Computed values

Hf3PSe3 (#221) (gap: HSE06, wavelength: 193, period: 100, width: 30, height: 150) was studied in an index that was given by hand (remark: with an index that was given by hand), where its polarization extinction ratio (PER) of the wire grid at 193 nm equals 22.6 dB, its transmission of the wire grid at 193 nm equals 30 %, its optical constant n of the film at a wavelength of 193 nm equals 1.83 and its imaginary part of the film's refractive index at 193 nm equals 2.08.
Within Meep, on r2SCAN+rVV10 with the gap of HSE06, Si2BAs (#122) is found to have a polarization extinction ratio (PER) of the wire grid at 193 nm of 24.0 dB and a transmission of the wire grid at 193 nm of 42 %.
Within Meep, on r2SCAN, CoRuF6 (#148) (gap: own, wavelength: 193, period: 100, width: 30, height: 150) is found to have a polarization extinction ratio (PER) of the wire grid at 193 nm of 8.2 dB and a transmission of the wire grid at 193 nm of 57 %.
Within Meep, on r2SCAN+U with the gap of HSE06, Fe9Al7O24 (#1) (gap: HSE06, wavelength: 193, period: 100, width: 30, height: 150) is found to have a polarization extinction ratio (PER) of the wire grid at 193 nm of 20.4 dB and a transmission of the wire grid at 193 nm of 35 %.
MnFe3Al4 (#139) (gap: HSE06, wavelength: 193, period: 100, width: 30, height: 150) was studied in an index that was given by hand (remark: with an index that was given by hand), where its polarization extinction ratio (PER) of the wire grid at 193 nm equals 21.5 dB, its transmission of the wire grid at 193 nm equals 34 %, its optical constant n of the film at a wavelength of 193 nm equals 1.74 and its imaginary part of the film's refractive index at 193 nm equals 2.61.
La3Co2Sn7 (#65) (gap: HSE06, wavelength: 193, period: 100, width: 30, height: 150) was studied in an index that was given by hand (remark: with an index that was given by hand), where its polarization extinction ratio (PER) of the wire grid at 193 nm equals 8.5 dB, its transmission of the wire grid at 193 nm equals 27 %, its optical constant n of the film at a wavelength of 193 nm equals 0.71 and its imaginary part of the film's refractive index at 193 nm equals 2.12.
Within Meep, on r2SCAN+rVV10, SrBi2O4 (#12) (gap: own, wavelength: 193, period: 100, width: 30, height: 150) is found to have a polarization extinction ratio (PER) of the wire grid at 193 nm of 32.2 dB and a transmission of the wire grid at 193 nm of 29 %.
Within Meep, on r2SCAN, bcc Zr is found to have a polarization extinction ratio (PER) of the wire grid at 193 nm of 8.2 dB and a transmission of the wire grid at 193 nm of 26 %.
Rh2(SO4)3 (#148) was studied in Meep, on r2SCAN with the gap of HSE06, where its polarization extinction ratio (PER) of the wire grid at 193 nm equals 17.6 dB and its transmission of the wire grid at 193 nm equals 32 %.
Co3Te8 (#148) was studied in Meep, on r2SCAN, where its polarization extinction ratio (PER) of the wire grid at 193 nm equals 22.6 dB and its transmission of the wire grid at 193 nm equals 27 %.
Within Meep, on r2SCAN, BaAu3Cd2 (#62) is found to have a polarization extinction ratio (PER) of the wire grid at 193 nm of 6.3 dB and a transmission of the wire grid at 193 nm of 19 %.
Within Meep, on r2SCAN+rVV10, Sc5Se8 (C2/m) is found to have a polarization extinction ratio (PER) of the wire grid at 193 nm of 17.1 dB and a transmission of the wire grid at 193 nm of 26 %.
Within Meep, on r2SCAN+rVV10, LaCu2In2 (#12) is found to have a polarization extinction ratio (PER) of the wire grid at 193 nm of 11.2 dB and a transmission of the wire grid at 193 nm of 26 %.
GdZnSi3 (#65) (gap: HSE06, wavelength: 193, period: 100, width: 30, height: 150) was studied in Meep, on r2SCAN+rVV10, where its polarization extinction ratio (PER) of the wire grid at 193 nm equals 13.8 dB and its transmission of the wire grid at 193 nm equals 31 %.
Au2InGe (Pmmn) was studied in Meep, on r2SCAN, where its polarization extinction ratio (PER) of the wire grid at 193 nm equals 11.9 dB and its transmission of the wire grid at 193 nm equals 25 %.
Within Meep, on r2SCAN+rVV10, Ti3C2S (#194) is found to have a polarization extinction ratio (PER) of the wire grid at 193 nm of 24.0 dB and a transmission of the wire grid at 193 nm of 29 %.
HoPdGa2 (#63) was studied in Meep, on r2SCAN, where its polarization extinction ratio (PER) of the wire grid at 193 nm equals 17.8 dB and its transmission of the wire grid at 193 nm equals 28 %.
Au4Cd10As (#166) was studied in Meep, on r2SCAN, where its polarization extinction ratio (PER) of the wire grid at 193 nm equals 2.6 dB and its transmission of the wire grid at 193 nm equals 16 %.
Within Meep, on r2SCAN with the gap of G₀W₀@r2SCAN, Mg3MoN4 (#31) (gap: G0W0, wavelength: 193, period: 100, width: 30, height: 150) is found to have a polarization extinction ratio (PER) of the wire grid at 193 nm of 32.9 dB and a transmission of the wire grid at 193 nm of 24 %.
Within Meep, on r2SCAN+rVV10 with the gap of HSE06, In2AlAs3 (#119) is found to have a polarization extinction ratio (PER) of the wire grid at 193 nm of 19.3 dB and a transmission of the wire grid at 193 nm of 35 %.
Within Meep, on r2SCAN+rVV10 with the gap of HSE06, Pb4GeTeS4 (#160) is found to have a polarization extinction ratio (PER) of the wire grid at 193 nm of 9.5 dB and a transmission of the wire grid at 193 nm of 24 %.
Within Meep, on r2SCAN, V8O (P42/mnm) is found to have a polarization extinction ratio (PER) of the wire grid at 193 nm of 11.4 dB and a transmission of the wire grid at 193 nm of 30 %.
Within Meep, on r2SCAN+rVV10 with the gap of HSE06, In3GaSb4 (#215) is found to have a polarization extinction ratio (PER) of the wire grid at 193 nm of 11.3 dB and a transmission of the wire grid at 193 nm of 29 %.
Within Meep, on r2SCAN with the gap of HSE06, K4BeAs2 (#166) is found to have a polarization extinction ratio (PER) of the wire grid at 193 nm of 12.2 dB and a transmission of the wire grid at 193 nm of 24 %.